DFT results

According to PBE+D3(BJ), Be₃CS (P3m1) ((0001) plane strained biaxially by -3.6%, remaining dimensions unchanged) has a lowest optical phonon frequency at Γ (imaginary shown as negative) of 140.3 cm-1 and a one-third of the trace of the high-frequency dielectric tensor of 8.730.